DFT results

| Compound | Case | Method | Length of the C–H bond [angstrom] | Bond length d(C-C) [angstrom] | Perpendicular height above the outermost heavy atom of the adsorbate-free substrate [angstrom] |
|---|---|---|---|---|---|
| bare (100) face of TiN | C atom (bonded to 3 H and C; one of 4 alike) of intact adsorbed Hf(NEtMe)4, surface concentration Γ = 0.56 nm⁻² | r2SCAN+rVV10 | 1.09 | 1.52 | 4.2 |